Calculated properties

- Ga<sub>4</sub>N<sub>2</sub>PAs (No. 156), P3m1 order with 40% unlike pairs: optB88-vdW D(E) averaged from about 0.4 eV below to about 0.4 eV above E<sub>F</sub> 0.085 states/eV per atom
- Pt5Cu7 (Cm), +3% biaxial strain in the (001) plane: DFT-r2SCAN D(E) averaged from about 0.4 eV below to about 0.4 eV above E<sub>F</sub> 0.601 states/eV per atom, E<sub>strained</sub> − E<sub>unstrained</sub> 9.111 meV atom⁻¹, mean in-plane stress (negative in compression) 3.451 GPa
- Sr<sub>2</sub>CaMgCu<sub>4</sub>Sb<sub>4</sub> (No. 12), +1% biaxial strain in the (001) plane: rev-vdW-DF2 D(E) averaged from about 0.4 eV below to about 0.4 eV above E<sub>F</sub> 0.124 states/eV per atom
- Pb<sub>5</sub>Ge<sub>4</sub>Si<sub>7</sub> (No. 6), +5.4% shear strain between [010] and [001]: DFT-PBEsol D(E) averaged from about 0.4 eV below to about 0.4 eV above E<sub>F</sub> 0.240 states/eV per atom, E<sub>strained</sub> − E<sub>unstrained</sub> 3.489 meV atom⁻¹, shearing stress 0.769 GPa
- In<sub>3</sub>S<sub>4</sub> (No. 227): DFT-HSE06 D(E) averaged from about 0.4 eV below to about 0.4 eV above E<sub>F</sub> 0.292 states/eV per atom
- Ag<sub>6</sub>SeO<sub>6</sub> (No. 148), +2% biaxial strain in the (11-20) plane, other dimensions held: DFT-PBEsol D(E) averaged from about 0.4 eV below to about 0.4 eV above E<sub>F</sub> 0.246 states/eV per atom, E<sub>strained</sub> − E<sub>unstrained</sub> 4.673 meV atom⁻¹, mean in-plane stress (negative in compression) 2.934 GPa
- NbMoSe4 (P-3m1): HSE06+D3(BJ) D(E) averaged from about 0.4 eV below to about 0.4 eV above E<sub>F</sub> 0.295 states/eV per atom
- Hf<sub>2</sub>TaWCr<sub>8</sub> (No. 115): DFT-HSE06 D(E) averaged from about 0.4 eV below to about 0.4 eV above E<sub>F</sub> 0.487 states/eV per atom
- MgV2ZrO6 (R3), spins alternating (0001) planes: TASK (remark: doubtful: the run may have ended in a false, metastable or unconverged electronic or spin state) D(E) averaged from about 0.4 eV below to about 0.4 eV above E<sub>F</sub> 0.608 states/eV per atom, spin polarisation near the Fermi level 25.20 %, highest spin magnetic moment among all atomic sites 1.944 μB
- ordered Zr<sub>0.75</sub>Ti<sub>0.25</sub>PtPd<sub>2</sub> (No. 139): DFT-PBEsol D(E) averaged from about 0.4 eV below to about 0.4 eV above E<sub>F</sub> 0.530 states/eV per atom
- CoNiZrSi2 (F222), on the lattice of CoPdZrSi2: r2SCAN+rVV10 D(E) averaged from about 0.4 eV below to about 0.4 eV above E<sub>F</sub> 0.468 states/eV per atom, spin polarisation near the Fermi level -2.69 %, highest spin magnetic moment among all atomic sites 1.035 μB
- Ru<sub>6</sub>Co<sub>4</sub>CuNi (No. 156): DFT-HSE06 D(E) averaged from about 0.4 eV below to about 0.4 eV above E<sub>F</sub> 0.458 states/eV per atom, spin polarisation near the Fermi level -4.44 %, highest spin magnetic moment among all atomic sites 2.240 μB